DFT results

| Compound | System | Method | Remark | Result |
|---|---|---|---|---|
| a shorted capacitor of polar (Pca21) ZrO2 (001) between Mo(110) electrodes | 8 cation planes thick, bcc Mo strained to fit the film, abrupt single-domain model, polarization counted from cubic fluorite, with 1 O removed for each outermost cation at its top interface, polarized toward the top interface | r2SCAN+rVV10 | not checked against measurements | polarization along the film normal for the mid-film structure at zero electric field, with respect to cubic fluorite 42.1 μC/cm²; electric displacement D at the film center 39.8 μC/cm²; strain normal to the interface at the film's mid-thickness, taking bulk with the same in-plane lattice as zero 0.3 %; mean cation–anion relative polar displacement along the plane normal in the bulk 0.29 Å |
| a shorted capacitor of polar (Pca21) ZrO2 (111) between Ru(0001) electrodes | 6 cation planes thick, hcp Ru strained to fit the film, abrupt single-domain model, polarization counted from cubic fluorite, with 1/2 N added for each outermost cation at its top interface, polarized away from the top interface | r2SCAN+rVV10 | not checked against measurements | polarization along the film normal for the mid-film structure at zero electric field, with respect to cubic fluorite 31.4 μC/cm²; electric displacement D at the film center 31.3 μC/cm²; strain normal to the interface at the film's mid-thickness, taking bulk with the same in-plane lattice as zero 0.0 %; mean cation–anion relative polar displacement along the plane normal in the bulk 0.17 Å |
| TaN/o-Hf0.5Zr0.5O2/TaN stack in short circuit ((001)-oriented Pca2_1 film, Ta-terminated (111) electrodes) | 8 cation planes thick, ordered alloy, rock-salt TaN strained to fit the film, abrupt single-domain model, polarization counted from cubic fluorite, with 1/2 O removed and 1/2 F added for each outermost cation at its top interface, polarized away from the top interface | r2SCAN+rVV10 | not checked against measurements | polarization along the film normal for the mid-film structure at zero electric field, with respect to cubic fluorite 59.3 μC/cm²; electric displacement D at the film center 60.7 μC/cm²; strain normal to the interface at the film's mid-thickness, taking bulk with the same in-plane lattice as zero -0.3 %; mean cation–anion relative polar displacement along the plane normal in the bulk 0.29 Å |
| wurtzite ZnO(0001) capacitor with shorted CoAl(110) electrodes | 8 cation planes thick, CsCl-type CoAl strained to fit the film, single domain | r2SCAN+rVV10 | not checked against measurements; an interface reacted; carriers spilled into the film in r2SCAN+rVV10, so barriers and fields reflect a pinned band edge, not the interface | P_⊥ (E = 0, mid-film structure, vs. layered hexagonal) 88.5 μC/cm²; electric displacement D at the film center 91.4 μC/cm² |
| (001)-oriented polar orthorhombic Hf0.5Zr0.5O2 film (space group Pca2_1) between two short-circuited RuAl(110) electrodes | 8 cation planes thick, ordered alloy, CsCl-type RuAl strained to fit the film, abrupt single-domain model, polarization counted from cubic fluorite, with 1/2 O removed and 1/2 F added for each outermost cation at its top interface, polarized toward the top interface | r2SCAN+rVV10 | not checked against measurements | polarization along the film normal for the mid-film structure at zero electric field, with respect to cubic fluorite 59.7 μC/cm²; electric displacement D at the film center 61.2 μC/cm²; strain normal to the interface at the film's mid-thickness, taking bulk with the same in-plane lattice as zero -0.3 %; mean cation–anion relative polar displacement along the plane normal in the bulk 0.29 Å |
| wurtzite Al0.67Sc0.33N(0001) film sandwiched between Ti-terminated TiN(111) electrodes under short-circuit conditions | 8 cation planes thick, ordered alloy with zigzag chains of the rarer cation, rock-salt TiN strained to fit the film, abrupt single-domain model, with 1/3 N removed and 1/3 O added for each outermost cation at its top interface, polarized away from the top interface | r2SCAN+rVV10 | not checked against measurements; the electrode is strained by up to 5.6% | P_⊥ (E = 0, mid-film structure, vs. layered hexagonal) 113.8 μC/cm²; electric displacement D at the film center 117.8 μC/cm²; strain normal to the interface at the film's mid-thickness, taking bulk with the same in-plane lattice as zero 0.9 % |
| tetragonal P4mm PbTiO3 (001) grown on a SrO-terminated SrRuO3(001) bottom electrode and capped with a Pt(001) top electrode, in short circuit | 17 cation planes with TiO2 terminal layers, cubic perovskite SrRuO3 plus fcc Pt taking the film's in-plane lattice constant, abrupt single-domain, final polarization downward from spontaneous switching of the opposite starting polarity | r2SCAN+rVV10 | not checked against measurements; carriers spilled into the film in r2SCAN+rVV10, so barriers and fields reflect a pinned band edge, not the interface | zero-field out-of-plane polarisation of the structure at the centre of the film 73.0 μC/cm²; electric displacement D at the film center 71.0 μC/cm² |
| a shorted capacitor of polar (Pca21) Hf0.5Zr0.5O2 (001) on Ti-ended TiN(111) and under Au(111) | 8 cation planes thick, ordered alloy, rock-salt TiN and fcc Au strained to fit the film, abrupt single-domain model, polarization counted from cubic fluorite, polarized toward the top interface | r2SCAN+rVV10 | not checked against measurements; an electrode reconstructed | polarization along the film normal for the mid-film structure at zero electric field, with respect to cubic fluorite 74.2 μC/cm²; electric displacement D at the film center 80.1 μC/cm²; strain normal to the interface at the film's mid-thickness, taking bulk with the same in-plane lattice as zero -1.1 % |